First-principles data

Al(CH3CH(CH2)CH3)2Cp adsorbed on Al-terminated Al3Ta(110) was studied in optB88-vdW//rev-vdW-DF2 (remark: the same calculation in rev-vdW-DF2 missed its lab check; some starts fell apart, so it may be short-lived), where its formation energy (against Al(CH3CH(CH2)CH3)2Cp(g)) equals -1.14 eV and its formation energy (against Al(s), CH4(g) and H2(g)) equals 9.52 eV. an O vacancy near the interface of amorphous HfO2 on monolayer WS2 (6.1 Å into the amorphous HfO2 from interface 1, at a site bonded to 3 Hf, Fermi level at the VBM of monolayer WS2, against O2 molecules) was studied in r2SCAN+rVV10 (remark: one site in one model; includes a wider rearrangement of the stack; not converged with the cell's size; a lower structure may be missing; not checked against measurements), where its formation energy (charge +2) equals 2.04 eV. CH2C adsorbed at the Si-terminated (011) face of MnP-structured RhSi, with axes b < a < c was studied in rev-vdW-DF2 (remark: this method missed its lab check), where its formation energy (against CH4(g) and H2(g)) equals 2.80 eV. Within HISS, an O vacancy near the interface of HfO2/SiO2 on Si(110) (0.6 Å into the amorphous SiO2 from interface 2, the first interface of SiO2 with HfO2, at a site bonded to 2 Hf + 1 Si, Fermi level at the VBM of Si, against O2 molecules) (remark: one site in one model; not converged with the cell's size; not checked against measurements) is found to have a formation energy (charge +2) of 3.79 eV and a formation energy (charge +1) of 5.39 eV. Within RPBE//rev-vdW-DF2, Rh(111) with adsorbed BBB (remark: the same calculation in rev-vdW-DF2 missed its lab check) is found to have a formation energy (against BH3(g) and H2(g)) of -3.03 eV. one added water molecule (whole or as two hydroxyls) in amorphous InGaZnO4 (cooled at 3 K/ps) (at a site beside a void where it rests at charge 0 as two hydroxyls, with O bonded to Ga at 1.92 Å, Zn at 1.96 Å, and O bonded to Ga at 1.92 Å, Zn at 2.06 Å, In at 2.28 Å, Fermi level at the conduction band minimum, against water vapour) was studied in HISS (remark: a learned potential made the glass; not checked against measurements, and a related check on crystals missed; without dispersion; one site in one model), where its formation energy (charge 0) equals -1.72 eV. Within RPBE//rev-vdW-DF2, atomic C adsorbed on Si-terminated ZrSi2(021) (axes c < a < b) (remark: the same calculation in rev-vdW-DF2 missed its lab check) is found to have a formation energy (against CH4(g) and H2(g)) of 1.67 eV. extra H atom at an interstitial site near the amorphous Al2O3/amorphous SiO2 interface (3.5 Å inside a-SiO2 from interface 2, coordinated by 1 O (q = +1) or 2 Al (q = -1), E_F = E_V of a-Al2O3, H2 molecule reference) was studied in r²SCAN (remark: one site in one model; not converged with the cell's size; its depth differs with its charge; not checked against measurements), where its formation energy (charge +1) equals -1.99 eV. Within RPBE//rev-vdW-DF2, Mo(110) with adsorbed Mo(PF3)2 (remark: the same calculation in rev-vdW-DF2 missed its lab check; some starts fell apart, so it may be short-lived) is found to have a formation energy (against Mo(s), HF(g), PH3(g) and H2(g)) of -3.47 eV. Within rev-vdW-DF2, CHCCC adsorbed on Al-terminated θ-CuAl2(001) (remark: this method missed its lab check) is found to have a formation energy (against CH4(g) and H2(g)) of 6.11 eV. Ru(0001) with adsorbed CHCCC was studied in optB88-vdW//rev-vdW-DF2 (remark: the same calculation in rev-vdW-DF2 missed its lab check), where its formation energy (against CH4(g) and H2(g)) equals 5.15 eV. atomic Al adsorbed on Al-terminated RuAl(100) precovered with 20.5 O per nm² (lateral cell area: 1.07 nm²) was studied in rev-vdW-DF2 (remark: this method missed its lab check on clean surfaces; the surface itself rearranges; an adsorbed state may be short-lived; the layer has a lower arrangement that the search missed; may include a further rebuilding of the surface), where its formation energy (against Al(s)) equals -2.67 eV and its change in adsorption energy from the clean surface (positive if weaker) equals -3.44 eV.